| Formula | Symmetry | Case | Method | Result | lab value |
|---|---|---|---|---|---|
| Sn2SbCl | R-3m | Bi substituting for Sb, 1 in 7 | DFT (PBEsol) | a 4.437 angstrom; unit-cell edge length c 20.42 angstrom; average nearest-neighbor distance at the 6-coordinate dopant site 3.096 angstrom; relative change in volume per atom 0.436 % | - |
| B4N3P | Cm | C substitutional on N (C(N)) (site 2 of 3), 1 in 15 | DFT (PBEsol) | a 6.029 angstrom; lattice parameter b 2.579 angstrom; unit-cell edge length c 9.221 angstrom; average nearest-neighbor distance at the 3-coordinate dopant site 1.489 angstrom; relative change in volume per atom 0.996 % | - |
| SiGeS2Se2 | - | sheet | DFT (PBEsol) | a 3.404 angstrom; lattice parameter b 5.957 angstrom; z_max − z_min of the atomic positions 2.842 angstrom | - |
| Ga8Se5S3 | P3m1 | - | r2SCAN+D3(BJ) | a 3.689 angstrom; unit-cell edge length c 31.80 angstrom | - |
| Ti6CP5 | P2/m | O substituting for P (site 2 of 3), 20% O | DFT (PBEsol) | a 5.707 angstrom; lattice parameter b 3.279 angstrom; unit-cell edge length c 8.440 angstrom; average nearest-neighbor distance at the 6-coordinate dopant site 2.249 angstrom; relative change in volume per atom -6.820 % | - |
| MoNbTaP3 | R3 | - | DFT (PBEsol) | a 5.647 angstrom; unit-cell edge length c 9.805 angstrom | - |
| ZnRu2Si | P4/mmm | Fe substitutional on Ru (Fe(Ru)), 25% Fe | DFT (PBEsol) | a 2.887 angstrom; unit-cell edge length c 5.960 angstrom; relative change in volume per atom -2.388 % | - |
| GeSi7 | R3m | - | DFT-LDA | a 3.847 angstrom; unit-cell edge length c 37.60 angstrom | - |
| ZnBe3O4 | Amm2 | F substitutional on O (F(O)) (next to 4 Be), 1 in 16 | DFT (PBE) | a 2.789 angstrom; lattice parameter b 6.919 angstrom; unit-cell edge length c 7.394 angstrom; average nearest-neighbor distance at the 4-coordinate dopant site 2.092 angstrom; relative change in volume per atom 3.196 % | - |
| Pd2LaGe2 | I4/mmm | - | r2SCAN meta-GGA | a 4.385 angstrom; unit-cell edge length c 10.12 angstrom | a = 4.338, c = 10.063 Å (CeAl2Ga2 type) |
| HfSe2 | P-3m1 | under -1% of biaxial strain in the (0001) plane | PBE+D3(BJ) | a 3.678 angstrom; unit-cell edge length c 6.089 angstrom | unstrained HfSe2 (P-3m1): a = 3.742, c = 6.16 Å |
| Ti4CN | Cmmm | Mo substituting for Ti (next to 2 C and 1 N), 1 in 16 | DFT (PBEsol) | a 6.988 angstrom; lattice parameter b 6.981 angstrom; unit-cell edge length c 3.048 angstrom; average nearest-neighbor distance at the 3-coordinate dopant site 2.083 angstrom; relative change in volume per atom -0.343 % | - |